Simulation summary

Formula  System  Theory  Remark  Quadrupole coupling C_Q of ⁶⁷Zn [MHz]
amorphous InGaZnO4 with a low mass density of 5.53 g cm⁻³  Zn atom (bonded to 4 O; to 5 O without the defect; 3.37 Å from the defect) at an O vacancy holding two H (charge 0; as two H on metals; the missing O was bonded to 1 Ga and 2 Zn; nearest metals Zn at 1.7 Å, Ga at 2.2 Å, Zn at 2.6 Å, Zn at 3.3 Å and Ga at 3.7 Å)  LAK on r2SCAN geometries  such values missed their lab check; a learned potential made the glass; includes a lasting rearrangement of the glass  -22.6